formula, symmetry, case, functional, atomic volume [Å³ per atom]
SnGe₄Te₄Se, R3m, -, r²SCAN+rVV10, 27.2
Bi₂Pd₃S₂, I2₁3, -, r²SCAN+rVV10, 20.7
Bi₃TeS₆, P2₁/m, -, r²SCAN+rVV10, 25.9
BiAl₁₆Ga₁₆As₃₁, Fmm2, -, HSEsol, 22.7
Pd13Ge2, P-1, -, r2SCAN, 15.0
GeSiTe₃, P-31m, -, HSE06, 30.1
Mg15Hf48FeN16, Fmm2, -, PBEsol, 17.2
ScAg₃Cl₆, R-3, -, r²SCAN+rVV10, 23.1
sigma-phase OsNb₂, -, -, r2SCAN, 16.7
Y2W2O7, I41md, no spin, r2SCAN, 11.9
Au₆YSi₂, P4/mmm, -, r2SCAN, 18.1
SnTe3, P21/m, -, r²SCAN+rVV10, 33.5
Al₃PtU₂, P6₃/mmc, -, r2SCAN, 18.6
RuCa₁₆Si₇O₃₂, Cm, -, r²SCAN0, 13.7
Y5BiTe5, C2/m, -, r²SCAN+rVV10, 31.6
UFeSr₂O₆, P2₁/c, -, r²SCAN+U, 14.1
Ru₂NbTb, P4/mmm, -, r2SCAN, 17.6
K₂GeSe₄, P2₁/c, -, r²SCAN+rVV10, 29.7
Ga₇La₈SbO₂₄, P-1, spin polarization neglected, HSE06, 12.4
Pt₂Mg₃Sc₃, P4/mmm, -, r2SCAN, 20.4
InAlSb2, P-4m2, -, r²SCAN+rVV10, 31.8
GeSi2As3, Cm, -, r²SCAN+D4, 23.4
TiHf₇Ba₁₆O₃₂, P4/mmm, -, PBE0, 16.5
YAl2, Fd-3m, -, r2SCAN, 20.2